Computed values

Calculations on Cl migration by the interstitial mechanism in NiSi (Pnma) (at rest Cl takes a site of Si and pushes that atom out, in the fastest direction, along [010]) with r²SCAN + harmonic transition-state theory (remark: not checked against measurements; the small cell strains the interstitial, raising its energy; the small cell strains the saddle, raising its energy; one saddle of the network is mostly a move of host atoms, with an assumed prefactor; an unconverged hop may be higher; a lower path may have been missed; most of the impurity would be trapped at vacancies, so a measured diffusivity would be lower; reaching this path from the most stable site may cost more) yield a log10 of the diffusion coefficient in m²/s at 100 °C of -28.9, a log10 of the diffusion coefficient in m²/s at 400 °C of -19.0, a log10 of the diffusion coefficient in m²/s at 800 °C of -14.4, an apparent activation energy of the diffusion coefficient at 400 °C of 1.65 eV and a log10 D0 (D0 in m²/s, T = 400 °C) of -6.7.
Calculations on the reaction AlH(CH3)* → AlH* + CH3* on Al-terminated RuAl(100) with rev-vdW-DF2 (remark: this method puts whole depositions too far uphill) yield a reaction energy relative to isolated adsorbed species, without coadsorbate interactions of 0.14 eV.
Calculations on the gas-phase reaction cyclo[CH2CH2CH2CH2CH2CH2CHCH] → cyclo[CH2CH2CH2CH2CH2CHCHCH] + H with a collision-limit estimate on r²SCAN-D4//PBE0-D3(BJ) with Lindemann falloff (remark: not checked against measurements) yield a lg(k_upper / s⁻¹) at 300 °C, 100 Pa of N2 of -12.4.
Calculations on Ru single atom on pristine GaS monolayer, free-standing with HSE06+rVV10 on r²SCAN+rVV10 geometries (remark: not checked against measurements; the highest hop lies on one face, not in the crossing) yield a through-sheet diffusion barrier from the deepest site of 3.50 eV.
With transition-state theory on rev-vdW-DF2//r²SCAN+rVV10, we obtain for the reaction O-H* + MoO2Cl2 → O-MoO2Cl* + HCl at a full inhibitor layer of bis(dimethylamino)dimethylsilane (bound by SiMe2(NMe2)2 + H* → SiC4H12N* + C2H7N; 0.7 per nm²) on amorphous SiO2 with a methylated surface, used as a model of SiOCH, having 2.8 Si-CH3 and 1.4 OH per square nanometer (1.45 nm² slab cell, gas phase at 10 Pa) (remark: not checked against measurements; one patch of a glass that a learned potential made; the slab may have a lower form; with estimated vibrations) an Arrhenius activation energy referenced to the adsorbed state at 400 °C of 1.01 eV, a log10 of the rate constant from the adsorbed state in s⁻¹ at 400 °C of 5.0, a lg(k_rev/s⁻¹), T = 400 °C of 8.6, an Ea for desorption of the gaseous product (Arrhenius, 400 °C) of 0.24 eV, a log10 k_des (k_des in s⁻¹) for the gaseous product at 400 °C of 13.1 and a log10 of the fraction of impinging molecules that react at 400 °C of -9.3.
Calculations on a freestanding [100]-oriented nanowire, 0.78 nm in diameter, of ZrN (No. 225) (18 atoms per unit cell, composition Zr9N9) with DFT (r2SCAN) (remark: not checked against measurements) yield an energy ΔE above the bulk crystalline phase (T = 0 K) of 0.772 eV atom⁻¹ and an excess energy per unit nominal surface area at 0 K of 1.99 J/m2.
Calculations on the gas-phase DEA channel B(SiH3)2 + e⁻ → B(SiH3) + SiH3⁻ with r²SCAN-D4//ωB97X-D3(BJ) (remark: not checked against measurements; a structure keeps a stray imaginary mode) yield a thermochemical reaction threshold ΔE(0 K) of 2.12 eV.
Calculations on the S-loss channel forming CrS2⁻ in DEA to gaseous CrS3 with PBE0-D3(BJ)//ωB97X-D3(BJ) (remark: not checked against measurements) yield a thermochemical reaction threshold ΔE(0 K) of -0.30 eV.
With DFT (r2SCAN), we obtain for the vacancy–Cl complex (V_Si–Cl_i) in Si (N↑ − N↓ equivalent to 0 μB at q = +1 and 1 μB at q = 0) (remark: may be a broken-symmetry spin state; other motions may carry the capture; such barriers missed their lab check, and real ones can be far lower) an electron capture barrier from Marcus theory (initial charge state +1) of 0.11 eV.
Calculations on reacted hexafluoroacetylacetone (enol) (turned into C5H3F6O2 (with H from the slab, on Si)) on Si0.5Ge0.5(100)-(2×1) with the dangling bond of every dimer atom saturated by one H (adsorbed at a surface density of 0.82 × 10¹⁴ per cm²) with r²SCAN on r²SCAN+rVV10 geometries (remark: one random arrangement of the alloy; other products may be lower) yield a change in the vacuum energy level from the adsorbate-free to the adsorbate-covered surface of 0.72 eV.
Calculations on CH3F adsorbed on bare anatase TiO2(101) (coverage 0.86 per nm², intact) with r²SCAN+rVV10 yield a net Bader charge of the adsorbate of 0.02 e and a vacuum energy level shift on adsorption of -0.64 eV.
With r²SCAN-D4/SMD//B3LYP-D4, we obtain for Si–N bond cleavage by H2O in the hydrogen-rich nitride or polysilazane cluster model SiH(NH2)2-NHSiH3 in aqueous solution (microsolvated by 3 additional waters, in pure water, associative channel) (remark: this method missed its lab check) a free energy of the Si–N bond-breaking transition state TS4 relative to the isolated reactants at 25 °C of 3.3 kJ mol⁻¹ and a Gibbs energy ΔG of the post-reactive complex relative to the reactants at infinite separation (25 °C) of -58.1 kJ mol⁻¹.